Computed values

Task: estimate the r2SCAN+rVV10 result for Na2Cu2NpTe4 [P-1].
Answer: effective electron mass along a direction 4° from [010] 2.2 mₑ, me* (23° from c*) 6.3 mₑ and effective mass mn* for electrons 25° away from the a axis 17 mₑ

Q: What does r2SCAN+U give for alpha-BaO14P4V2?
A: The elastic stiffness constant C44 is 30.1 GPa, the elastic stiffness constant C55 is 46.8 GPa, the elastic stiffness constant C66 is 53.8 GPa, the elastic stiffness constant C15 is 3.8 GPa, the elastic stiffness constant C25 is 17.7 GPa and the elastic stiffness constant C35 is 12.3 GPa.

Q: What does r²SCAN give for La3RhZn [Fmmm, orthorhombic]?
A: The shortest Zn–Zn distance is 2.46 angstrom and the nearest-neighbour bond length d(La–Rh) is 3.04 angstrom.

Q: What does r2SCAN+U give for cobaltkieserite (CoSO4·H2O)?
A: The mean local plus induced spin moment per Co atom is 3 Bohr magnetons.